Computed values

We ran MACE-MPA-0 (machine-learned potential) on CsB3S5 in P1 (+3% uniaxial strain along [100], other dimensions held) and found that its energy difference ΔE with respect to the unstrained lattice is 3.892 meV/atom and its uniaxial tensile stress (negative in compression) is 1.644 GPa.